When an O atom (bonded to 1 In, 1 Ga and 1 Zn; to 2 In and 1 Zn without the defect; 1.87 Å from the defect) at interstitial H (charge -1; as a hydroxyl; nearest metals Zn at 2.3 Å, Zn at 2.6 Å, Zn at 2.6 Å, In at 2.7 Å and Zn at 2.9 Å) in melt-quenched amorphous InGaZnO₄ (quench rate 3 K/ps) is calculated with DFT-r2SCAN (remark: not checked against measurements; a learned potential made the glass; metals trap two of the electrons, and in HSE06 such forms are almost never as stable as charge +1; includes a lasting rearrangement of the glass; without the cell's charged background, about 0.2 eV higher per unit of positive charge; with the core hole its sign may differ), the initial-state O 1s core-level shift (CLS) from the mean O binding energy in the defect-free film is -0.20 eV and the O 1s binding energy shift in the initial-state approximation, relative to the same atom without the defect is 0.29 eV.